Simulation summary

Formula	Symmetry	Method	Remark	Excess enthalpy over a mechanical mixture of R-3m NaLuSe2 and R-3m NaLuS2 [meV/atom]
monoclinic Na4Lu4Se5S3	Cm	HSEsol	doubtful: it includes the strain energy of another functional's geometry	8.919
rhombohedral Na4Lu4SeS7	R3m	N12	doubtful: it includes the strain energy of another functional's geometry	4.446